Crystal; Space group; Case; Functional; Result
CuY; Cmcm, orthorhombic; (010) surface plane; r2SCAN meta-GGA; work function 3.0 eV
ZrPdSn; F-43m; -; the RPA on a second structure type (on r2SCAN's orbitals); "relative energy of the ZrBeSi-type form by the RPA 111 meV per atom; absolute RPA energy difference from the ZrBeSi-type form 111 meV per atom"